DFT results

OH-terminated amorphous Al₂O₃ (7.2 OH nm⁻²), F atom (bonded to Mo; accepting an H bond from O; F-Mo 1.95 Å) of intact adsorbed MoF6, coverage 0.90 per nm² by PBEsol ΔSCF on r²SCAN+rVV10 geometries (remark: its lab check passed, but had no case like this; one small patch, and a learned potential made the glass; the surface is metastable, as it has a lower form; includes a rearrangement of the slab; at best metastable, as a reacted form is lower; a bond of the surface opens) → F 1s XPS binding energy referred to the vacuum level of the surface before adsorption and calibrated to a single measured peak 689.49 eV